formula  case  method  remark  result
outward C diffusion step at the CoSi2(110) surface terminated by Co and Si  1.2 at./nm² of C, subsurface-to-surface migration between the most stable sites, starting depth up to 2.15 Å  r2SCAN+rVV10 + harmonic transition-state theory on rescaled rev-vdW-DF2 geometries and vibrations  not checked against measurements; a lower route may have been missed  rate constant at 200 °C expressed as log₁₀(k/s⁻¹) 10.4; rate constant at 300 °C expressed as log₁₀(k/s⁻¹) 10.8; rate constant at 400 °C expressed as log₁₀(k/s⁻¹) 11.2
gas-phase reaction CH3CH(OH)CH2NCH2 → CH2CHCH2NCH2 + H2O  -  transition-state theory on CCSD(T)//PBE0-D3(BJ) with Lindemann falloff  the same calculation in ωB97M-V missed its lab check on main-group rates  log10 of the rate constant in s⁻¹ at 300 °C in 100 Pa of N2 -12.1
outward diffusion of N at the Si-terminated TaSi2(10-12) surface  1.0 N atoms/nm², from its most stable site up to 2.15 Å deep to that on the surface  RPBE + harmonic transition-state theory on rescaled rev-vdW-DF2 geometries and vibrations  not checked against measurements  rate constant at 200 °C expressed as log₁₀(k/s⁻¹) 8.5; rate constant at 300 °C expressed as log₁₀(k/s⁻¹) 9.3; rate constant at 400 °C expressed as log₁₀(k/s⁻¹) 9.9
gas-phase reaction Hf(N(CH3)2)3Cp → HfH(N(CH3)2)2Cp + CH3NCH2  -  transition-state theory on PBE0-D3(BJ) with Lindemann falloff  the same calculation in ωB97M-V missed its lab check on main-group rates  log10 of the rate constant in s⁻¹ at 300 °C in 100 Pa of N2 -5.9
gas-phase reaction SiH3OCH(CH3)2 → CH3CHCH2 + SiH3OH  -  transition-state theory on ωB97M-V//PBE0-D3(BJ) with Lindemann falloff  this method missed its lab check on main-group rates  log10 of the rate constant in s⁻¹ at 300 °C in 100 Pa of N2 -9.3
Al2SiO5 in non-crystalline form  reaction Si-O + NH3 → Si-NH2 + H-O of one molecule with one Si-O bond, at one 1.57 Å bond between the attacked Si (bonded to 4 O) and the leaving O (bonded to 1 Si and 1 Al, bond angle 147°), selected for its low transition state  transition-state theory on r2SCAN+rVV10  not checked against measurements; a learned potential made the glass; other bonds change too; the search is unsure in glasses with a metal; includes the molecule's move from another atom, where it may react more easily; the attacked bond doesn't fully break; no tunnelling or back reaction  log₁₀ of the elementary-step rate constant in s⁻¹ once the molecule has reached the bond, at 400 °C 2.3; log₁₀ of the elementary-step rate constant in s⁻¹ once the molecule has reached the bond, at 900 °C 6.8
non-crystalline silicon oxycarbide containing 9 atom % C but no H (simulation cell Si42C10O64)  reaction Si-O + H2O → Si-OH + H-O of one molecule with one Si-O bond, scission of a representative 1.61 Å bond, with 4 O around the attacked silicon and 2 Si subtending 129° at the leaving oxygen  transition-state theory on r2SCAN+rVV10  not checked against measurements; the glass is a bond-switching model; may be several orders of magnitude too high; the attacked bond doesn't fully break; no tunnelling or back reaction  log₁₀ of the elementary-step rate constant in s⁻¹ once the molecule has reached the bond, at 25 °C -17.0; log10 of the reaction rate per bond in s⁻¹ at 25 °C, in equilibrium with the gas at 1 bar -17.1
Si40C44H60 model of a-SiC:H at 42 at% H  reaction Si-H + HF → Si-F + H2 of one molecule with one Si-H bond, single site chosen for low product energy, bond length: 1.5 Å, attacked Si coordination: 1 H + 3 C, leaving H coordination: 1 Si  transition-state theory on r2SCAN+rVV10  not checked against measurements; the glass is a bond-switching model; may be several orders of magnitude too high; no tunnelling or back reaction  log₁₀ of the elementary-step rate constant in s⁻¹ once the molecule has reached the bond, at 25 °C -11.5; log10 of the reaction rate per bond in s⁻¹ at 25 °C, in equilibrium with the gas at 1 bar -11.6